crystal & space group & method & volume [Å³/atom] \\
\hline
EuCd & Pm-3m & r2SCAN & 30 \\